{"formula": "Ni", "sg": "Fm-3m", "case": "free-standing 1.21 nm thick (100) film, 7 atomic layers, 300 K, current along [001]", "xc": "RPBE on rescaled PBEsol geometries", "remark": "not checked against measurements", "ballistic conductance per width [G₀/nm]": 24.7, "ballistic conductance per cross-sectional area [×10¹⁵ S/m²]": 1.54, "ratio to the bulk's ballistic conductance per area": 0.873, "ratio to the bulk's conductivity (at the same constant relaxation time)": 0.853, "share of the ballistic conductance in the majority spin channel [%]": 31}
{"formula": "tetragonal Al3Hf", "sg": "No. 139", "case": "unsupported 0.66-nm-thick nanosheet with (001) faces, made, D022 structure, 3 atomic layers, both faces Al-terminated, 300 K, current along [010]", "xc": "RPBE on rescaled r2SCAN geometries", "remark": "not checked against measurements", "ballistic conductance per width (Fermi level shifted by -0.2 eV) [G₀/nm]": 3.67, "ballistic conductance per width (Fermi level shifted by -0.1 eV) [G₀/nm]": 3.88, "ballistic conductance per width (Fermi level shifted by +0.1 eV) [G₀/nm]": 5.83, "ballistic conductance per width (Fermi level shifted by +0.2 eV) [G₀/nm]": 6.11}
{"formula": "hexagonal tantalum disilicide", "sg": "No. 180", "case": "unsupported 2.4-nm-thick nanosheet with (0001) faces, made, 11 atomic layers, 300 K, current along [10-10]", "xc": "PBEsol + non-self-consistent spin-orbit coupling on rescaled r2SCAN geometries", "remark": "not checked against measurements", "ballistic conductance per width [G₀/nm]": 11.9, "ballistic conductance per cross-sectional area [×10¹⁵ S/m²]": 0.386, "ratio to the bulk's ballistic conductance per area": 1.07, "ratio to the bulk's conductivity (at the same constant relaxation time)": 0.718}
{"formula": "HfN", "sg": "Fm-3m", "case": "free-standing 2.93 nm thick (100) film, 13 atomic layers, 300 K, current along [011]", "xc": "PBEsol + non-self-consistent spin-orbit coupling on rescaled r2SCAN geometries", "remark": "not checked against measurements", "ballistic conductance per width [G₀/nm]": 38.0, "ballistic conductance per cross-sectional area [×10¹⁵ S/m²]": 1.01, "ratio to the bulk's ballistic conductance per area": 0.880, "ratio to the bulk's conductivity (at the same constant relaxation time)": 0.799}
{"formula": "trigonal Pt2Al3", "sg": "No. 164", "case": "unsupported 2.08-nm-thick nanosheet with (0001) faces, made, 20 atomic layers, both faces Al-terminated and cut 0.97 Å above the next Pt layer, 300 K, current along [11-20]", "xc": "RPBE on rescaled r2SCAN geometries", "remark": "not checked against measurements", "ballistic conductance per width [G₀/nm]": 12.5, "ballistic conductance per cross-sectional area [×10¹⁵ S/m²]": 0.461, "ratio to the bulk's ballistic conductance per area": 0.974, "ratio to the bulk's conductivity (at the same constant relaxation time)": 0.926}
{"formula": "NiSi", "sg": "Pnma", "case": "free-standing 1.28 nm thick (100) film, 20 atomic layers, both faces Si-terminated and cut 0.87 Å above the next Ni layer, with 5.4 H atoms/nm² adsorbed in an ordered layer on the top face, 300 K, current along [001]", "xc": "RPBE on rescaled r2SCAN geometries", "remark": "not checked against measurements", "ballistic conductance per width (Fermi level shifted by -0.2 eV) [G₀/nm]": 4.98, "ballistic conductance per width (Fermi level shifted by -0.1 eV) [G₀/nm]": 5.04, "ballistic conductance per width (Fermi level shifted by +0.1 eV) [G₀/nm]": 5.07, "ballistic conductance per width (Fermi level shifted by +0.2 eV) [G₀/nm]": 6.31}
{"formula": "tetragonal niobium monoarsenide", "sg": "No. 109", "case": "unsupported 0.69-nm-thick nanosheet with (100) faces, made, 4 atomic layers, with 2.4 Cl atoms/nm² adsorbed in an ordered layer on the top face, 300 K, current along [010]", "xc": "PBEsol on rescaled r2SCAN geometries", "remark": "not checked against measurements; a slightly lower magnetic state may exist", "ballistic conductance per width [G₀/nm]": 3.01, "ballistic conductance per cross-sectional area [×10¹⁵ S/m²]": 0.339, "ratio to the bulk's ballistic conductance per area": 6.25, "ratio to the bulk's conductivity (at the same constant relaxation time)": 2.83}
{"formula": "tetragonal Os2Al3", "sg": "No. 139", "case": "unsupported 0.36-nm-thick nanosheet with (101) faces, made, 6 atomic layers, both faces Al-terminated and cut 0.59 Å above the next Al layer, 300 K, current along [1-1-1]", "xc": "PBEsol + non-self-consistent spin-orbit coupling on rescaled r2SCAN geometries", "remark": "not checked against measurements", "ballistic conductance per width (Fermi level shifted by -0.2 eV) [G₀/nm]": 1.09, "ballistic conductance per width (Fermi level shifted by -0.1 eV) [G₀/nm]": 1.05, "ballistic conductance per width (Fermi level shifted by +0.1 eV) [G₀/nm]": 1.31, "ballistic conductance per width (Fermi level shifted by +0.2 eV) [G₀/nm]": 0.977}
{"formula": "ZrN", "sg": "Fm-3m", "case": "free-standing 3.04 nm thick (111) film, 23 atomic layers, both faces Zr-terminated, 300 K, current along [1-21]", "xc": "PBEsol on rescaled r2SCAN geometries", "remark": "not checked against measurements; functionals differ widely on its moments; another spin state competes", "ballistic conductance per width [G₀/nm]": 27.0, "ballistic conductance per cross-sectional area [×10¹⁵ S/m²]": 0.692, "ratio to the bulk's ballistic conductance per area": 0.601, "ratio to the bulk's conductivity (at the same constant relaxation time)": 0.338, "share of the ballistic conductance in the better-conducting spin channel [%]": 50}
{"formula": "orthorhombic palladium monosilicide", "sg": "No. 62", "case": "unsupported 0.69-nm-thick nanosheet with (010) faces, made, 4 atomic layers, 300 K, current along [100]", "xc": "PBEsol on rescaled r2SCAN geometries", "remark": "not checked against measurements", "ballistic conductance per width [G₀/nm]": 5.15, "ballistic conductance per cross-sectional area [×10¹⁵ S/m²]": 0.582, "ratio to the bulk's ballistic conductance per area": 0.963, "ratio to the bulk's conductivity (at the same constant relaxation time)": 0.715}
{"formula": "hexagonal titanium", "sg": "No. 194", "case": "unsupported 1.78-nm-thick nanosheet with (10-10) faces, made, 14 atomic layers, both faces Ti-terminated and cut 0.85 Å above the next layer, 300 K, current along [0001]", "xc": "RPBE on rescaled r2SCAN geometries", "remark": "not checked against measurements; functionals differ widely on its moments", "ballistic conductance per width [G₀/nm]": 11.7, "ballistic conductance per cross-sectional area [×10¹⁵ S/m²]": 0.503, "ratio to the bulk's ballistic conductance per area": 0.729, "ratio to the bulk's conductivity (at the same constant relaxation time)": 0.488, "share of the ballistic conductance in the majority spin channel [%]": 55}
{"formula": "orthorhombic platinum monosilicide", "sg": "No. 62", "case": "unsupported 1.68-nm-thick nanosheet with (100) faces, made, 24 atomic layers, both faces Si-terminated and cut 0.96 Å above the next Pt layer, 300 K, current along [010]", "xc": "RPBE on rescaled r2SCAN geometries", "remark": "not checked against measurements", "ballistic conductance per width (Fermi level shifted by -0.2 eV) [G₀/nm]": 9.12, "ballistic conductance per width (Fermi level shifted by -0.1 eV) [G₀/nm]": 8.35, "ballistic conductance per width (Fermi level shifted by +0.1 eV) [G₀/nm]": 7.18, "ballistic conductance per width (Fermi level shifted by +0.2 eV) [G₀/nm]": 7.29}
{"formula": "hexagonal osmium", "sg": "No. 194", "case": "unsupported 0.65-nm-thick nanosheet with (0001) faces, made, 3 atomic layers, with 7.7 F atoms/nm² adsorbed in an ordered layer on the top face, 300 K, current along [11-20]", "xc": "PBEsol on rescaled r2SCAN geometries", "remark": "not checked against measurements", "ballistic conductance per width [G₀/nm]": 8.65, "ballistic conductance per cross-sectional area [×10¹⁵ S/m²]": 1.04, "ratio to the bulk's ballistic conductance per area": 0.874, "ratio to the bulk's conductivity (at the same constant relaxation time)": 0.753, "ratio to the clean film's ballistic conductance (along the same crystal direction)": 0.689}
{"formula": "Pt2Si", "sg": "I4/mmm", "case": "free-standing 3.08 nm thick (001) film, 21 atomic layers, both faces Si-terminated, 300 K, current along [110]", "xc": "RPBE on rescaled r2SCAN geometries", "remark": "not checked against measurements", "ballistic conductance per width [G₀/nm]": 14.7, "ballistic conductance per cross-sectional area [×10¹⁵ S/m²]": 0.364, "ratio to the bulk's ballistic conductance per area": 0.684, "ratio to the bulk's conductivity (at the same constant relaxation time)": 0.516}
{"formula": "Re", "sg": "P63/mmc", "case": "free-standing 1.91 nm thick (10-10) film, 16 atomic layers, both faces Re-terminated and cut 0.80 Å above the next layer, 300 K, current along [1-210]", "xc": "DFT-r2SCAN", "remark": "not checked against measurements", "ballistic conductance per width [G₀/nm]": 25.1, "ballistic conductance per cross-sectional area [×10¹⁵ S/m²]": 1.02, "ratio to the bulk's ballistic conductance per area": 0.914, "ratio to the bulk's conductivity (at the same constant relaxation time)": 0.730}
{"formula": "trigonal Pd2Al3", "sg": "No. 164", "case": "unsupported 1.48-nm-thick nanosheet with (11-20) faces, made, 7 atomic layers, 300 K, current along [0001]", "xc": "RPBE on rescaled r2SCAN geometries", "remark": "not checked against measurements", "ballistic conductance per width [G₀/nm]": 10.4, "ballistic conductance per cross-sectional area [×10¹⁵ S/m²]": 0.541, "ratio to the bulk's ballistic conductance per area": 1.19, "ratio to the bulk's conductivity (at the same constant relaxation time)": 0.915}